AgInClBr [Amm2]
functional: TPSS
theoretical min. direct gap: 1.953 eV

tetragonal HfN3TiV [I4mm, no. 107], -1.2% biaxial strain parallel to (001)
functional: PET-OMat-S (machine-learned potential)
mean atomic volume: 10.1 Å^3/atom